Simulation summary

With MEAM (force field), we obtain for the (10-10) surface of L11 NiCu (R-3m) (3.6 Å film) a specific surface energy of 1.55 J/m^2. With PBE, we obtain for CuS2 (Pnnm) a formation energy per atom of -0.11 eV/atom. With PBEsol, we obtain for a (010) surface slab of intermetallic IrPt (around 8 angstroms thick, outermost iridium swapped out for cobalt) a mean nearest-neighbor separation of 2.554 angstrom, a z_max − z_min of the atomic positions of 5.665 angstrom and a distance from a substituted site to the nearest host atom in the film of 2.534 angstrom. Calculations on Ta_Nb (site 1 of 5) in monoclinic NbSiC₂ (Pm) (20% Ta doping) with SCAN yield a DOS near EF (about ±0.4 eV) of 0.285 states/eV per atom. Calculations on the (111) surface plane of cubic nickel silicide (NiSi₂) (Fm3̄m) (12.4 Å thick) with PBE (remark: doubtful: it includes the strain energy of another functional's geometry) yield a specific surface energy of 0.97 J/m^2. Calculations on the (111) surface of antifluorite Rb2S (Fm-3m) (18.1 Å film) with PBE yield a CBM depth below vacuum of 1.11 eV. Calculations on a nanosheet of rhombohedral NbSSe (R3m) (2 ML) with PBE+D3(BJ) (remark: doubtful) yield an electron work function of 5.63 eV. Calculations on tetragonal indium silver telluride (InAgTe₂) (P4̄2₁m) with r2SCAN+D3(BJ) yield a DOS near EF (about ±0.2 eV) of 0.198 states/eV per atom.